First-principles data

| Crystal | Symmetry | Case | Method | Remark | Total energy with respect to the Cmmm structure [meV/atom] |
|---|---|---|---|---|---|
| CdIn | P-6m2 | - | PBEsol+D3 | doubtful: it includes the strain energy of another functional's geometry | 4.85 |
| Ta2O5 | Cmmm | started as P2/m | WC | - | 0.00 |
| CsCl-type TaW | - | - | PET-OMat-S (machine-learned potential) | - | -29.81 |
| PtCu | Pm-3m | - | DFT (PBEsol) | doubtful: it includes the strain energy of another functional's geometry | -13.41 |
| NbW | Pm-3m | - | rSCAN | doubtful: it includes the strain energy of another functional's geometry | 6.16 |
| CoFe | R-3m | - | PET-OMat-S (machine-learned potential) | - | 72.59 |
| RhCo<sub>3</sub> | Pm-3m | - | rSCAN | doubtful: it includes the strain energy of another functional's geometry | -28.48 |
| BiTaO<sub>4</sub> | I4<sub>1</sub>/a | - | DFT (PBEsol) | - | -106.7 |
| MnFe<sub>3</sub> | P4/mmm | - | DFT (PBE) | doubtful: it includes the strain energy of another functional's geometry | 4.35 |
| Nb2O5 | P2/m | - | SevenNet-0+D3(BJ) (machine-learned potential) | - | -0.38 |